At the PBEsol on HSE06 geometries level, the sulfur-zirconium pair (SO–ZrSi) in alpha-quartz SiO2 in P3_221, no. 154 (charge -1, spin 1/2, about C1 symmetry, nucleus: O with 2 Si at 1.61 to 1.62 Å, 3.49 Å from the atom with the most spin) shows a ¹⁷O hyperfine coupling (Axx + Ayy + Azz)/3 of -18.6 MHz, an anisotropic part b of the ¹⁷O hyperfine interaction (A∥ = a_iso + 2b) of -0.62 MHz, a ¹⁷O quadrupole coupling constant of -5.21 MHz and a Voronoi spin population of the atom of 0.028 electrons.

At the PW6B95-D3(BJ)//ωB97X-D3(BJ) level, a ligand-transfer intermediate in the gas-phase reaction MoH(O)2Br + BH3 → MoH2(O)2 + BH2Br (singlet, whose only reacting bonds are the old Mo-Br and the new Mo-H, off the path) (remark: not checked against measurements) shows a relative enthalpy ΔH at 298 K (isolated reactants taken as zero) of -159.5 kJ/mol.

At the PBEsol at r2SCAN's lattice level, the nitrogen-silicon pair (NO–SiAl) in rhombohedral LaAlO3 (charge +1, C1 symmetry, atom: the defect's N, with 1 Si, 1 Al and 3 La as neighbours) shows an Einstein wavenumber ν̃_E in the stiffest direction with the remaining atoms held fixed of 647 cm^-1.

At the ωB97M-V/SMD//B3LYP-D4 level, the aqueous cleavage of the Si-O bond of Si(OH)3-OPO(OH)2 (a cluster model of phosphosilicate glass) by OH⁻ with N(CH3)4⁺ (3 further explicit waters, etchant at 1 mol/L, its parts already together, associative path) (remark: this method missed its lab check; the change with temperature is unreliable) shows a ΔG‡ at 80 °C (maximum rise in G from the reactants or any prior minimum) of 51.6 kJ/mol and a log10(k_Eyring/s⁻¹) per bond at 80 °C with 1 mol/L pre-associated etchant of 5.2.